DFT results

1. In-doped m-ZrO2 (P21/c), 6.25 cat% In, with 1.56% compensating O vacancies, 0% biaxial strain relative to the polar phase's (001) plane, lowest-energy orientation for this phase, one Zr30In2O63 SQS cell: r2SCAN+rVV10 mean net Bader charge of In 1.99 e, mean net Bader charge of Zr 2.68 e, mean net Bader charge of O -1.34 e